Task: estimate the r²SCAN on HSE06 geometries result for a silver substitutional on titanium in antiferrodistortive strontium titanate (net charge -1, spin quantum number 1, approx. C1 local symmetry) (remark: some of the distortion may be the host's own).
Answer: sum of Ag atomic spin populations 0.82 electrons, sum of O atomic spin populations 1.06 electrons, sum of Sr atomic spin populations -0.02 electrons and sum of Ti atomic spin populations 0.14 electrons